Simulation summary

HfSn3O8 (space group Pmmm), neutral Sn vacancy (site 3 of 3), 24-atom cell, from the pure elements; LDA (remark: doubtful: it includes the strain energy of another functional's geometry); E$_{form}$: 12.9 eV
CuPt-ordered InAs$_{0.5}$Sb$_{0.5}$ (space group #160), point defect As$_{\mathrm{In}}^{0}$ (next to 1 As and 3 Sb), 28-atom cell, from the pure elements; GGA-PBEsol; E$_{form}$: 1.1 eV
alpha-cristobalite SiO$_{2}$ (space group #92), point defect H$_{\mathrm{i}}^{0}$, 24-atom cell, Si-rich; GGA-PBEsol (remark: doubtful: it includes the strain energy of another functional's geometry); E$_{form}$: 2.4 eV
rhombohedral LiNbO$_{3}$ (space group #161), point defect V$_{\mathrm{Li}}^{0}$, 40-atom cell, from the pure elements; r²SCAN; E$_{form}$: 5.7 eV
LiLaSnP2 (space group Pmmm), neutral P vacancy, 30-atom cell, from the pure elements; MACE-MPA-0 (machine-learned potential); E$_{form}$: 0.6 eV
anhydrite (CaSO4) (space group Cmcm), neutral S vacancy, 36-atom cell, from the pure elements; GGA-PBEsol; E$_{form}$: 13.9 eV
Na$_{3}$AlGeSe (space group #9), point defect V$_{\mathrm{Al}}^{0}$, 24-atom cell, from the pure elements; GGA-PBEsol; E$_{form}$: 1.0 eV
ZrTi$_{2}$N$_{3}$ (space group #164), point defect V$_{\mathrm{Zr}}^{0}$, 24-atom cell, from the pure elements; LAK (remark: doubtful: it includes the strain energy of another functional's geometry); E$_{form}$: 1.3 eV
GeSb$_{2}$Se$_{4}$ (space group #160), point defect V$_{\mathrm{Se}}^{0}$ (next to 3 Ge), 28-atom cell, from the pure elements; optB88-vdW (remark: doubtful: it includes the strain energy of another functional's geometry); E$_{form}$: 2.2 eV
AlIn$_{2}$GaO$_{6}$ (space group #187), point defect V$_{\mathrm{O}}^{0}$ (next to 1 Ga and 3 In), 40-atom cell, from the pure elements; r²SCAN (remark: doubtful: it includes the strain energy of another functional's geometry); E$_{form}$: 4.9 eV
NbMo$_{3}$S$_{8}$ (space group #25), point defect V$_{\mathrm{S}}^{0}$ (site 3 of 4), 24-atom cell, from the pure elements; GGA-PBE (remark: doubtful: it includes the strain energy of another functional's geometry); E$_{form}$: 2.3 eV
ScNbC2 (space group R-3m), neutral Nb vacancy, 28-atom cell, from the pure elements; GGA-PBEsol; E$_{form}$: 9.5 eV
alpha-Sn (space group Fd-3m), neutral Sn vacancy, 32-atom cell, from the pure elements; PET-OMAD-S (machine-learned potential); E$_{form}$: 1.5 eV; vs experiment: Sn (I41/amd): vacancy formation energy 0.51 eV (single-vacancy assignment uncertain)
Hf$_{2}$ZrTiSi$_{4}$ (space group #6), point defect V$_{\mathrm{Si}}^{0}$ (site 1 of 4), 32-atom cell, from the pure elements; PET-OMat-S (machine-learned potential); E$_{form}$: 2.4 eV
cubic Y2O3 (space group Ia-3), neutral Y vacancy (site 1 of 2), 40-atom cell, Y-rich; GGA-PBEsol; E$_{form}$: 14.2 eV
ordered Si$_{0.5}$Ge$_{0.5}$ (space group #1), point defect V$_{\mathrm{Ge}}^{0}$ (site 2 of 5), 30-atom cell, Ge-rich; r²SCAN (remark: doubtful: a label or description may not fit the structure that was computed); E$_{form}$: 3.3 eV
corundum-type Ga$_{2}$O$_{3}$, point defect V$_{\mathrm{O}}^{0}$, 40-atom cell, Ga-rich; GGA-PBEsol; E$_{form}$: 1.6 eV
TaMoS$_{3}$Se (space group #156), point defect V$_{\mathrm{Mo}}^{0}$, 24-atom cell, from the pure elements; LDA (remark: doubtful: it includes the strain energy of another functional's geometry); E$_{form}$: 5.9 eV
MgO, point defect V$_{\mathrm{Mg}}^{0}$, 54-atom cell, O-rich; MACE-MPA-0 (machine-learned potential); E$_{form}$: -0.5 eV
Ti7NbN8 (space group C2/m), neutral N vacancy (site 3 of 4), 32-atom cell, from the pure elements; PET-MAD-S 1.6 (machine-learned potential); E$_{form}$: 2.3 eV
Ta$_{2}$WReS$_{8}$ (space group #25), point defect V$_{\mathrm{Ta}}^{0}$ (site 2 of 2), 24-atom cell, from the pure elements; PBE+D3(BJ); E$_{form}$: 7.3 eV
Y$_{2}$AlN$_{3}$ (space group #146), point defect V$_{\mathrm{Al}}^{0}$ (site 2 of 2), 24-atom cell, from the pure elements; WC (remark: doubtful: it includes the strain energy of another functional's geometry); E$_{form}$: 7.6 eV
W2MoSi6 (space group Fmmm), neutral W vacancy, 27-atom cell, from the pure elements; GGA-PBE; E$_{form}$: 3.3 eV
CdZnGe$_{2}$O$_{6}$ (space group #146), point defect V$_{\mathrm{Zn}}^{0}$, 40-atom cell, from the pure elements; WC (remark: doubtful: it includes the strain energy of another functional's geometry); E$_{form}$: 6.1 eV